(11-20)-oriented ordered Mg0.5Cd0.5Te surface [R3m, no. 160], 4.6 Å film / DFT (LDA) / CBM depth below vacuum: 3.48 eV
WTe2 (tungsten telluride), Mo substitutional on W (Mo_W) in a sheet, 1 in 12 / DFT-PBE / CBM depth below vacuum: 3.63 eV
(11-20)-oriented hexagonal lanthana surface [P-3m1, no. 164], 9.8 Å film / DFT-r2SCAN / CBM depth below vacuum: 0.89 eV; vs measured: La2O3 (P-3m1): electron affinity = 1.9 eV
(010)-oriented Ga3P2As surface [Imm2, no. 44], 5.8 Å film / DFT (LDA) / CBM depth below vacuum: 5.13 eV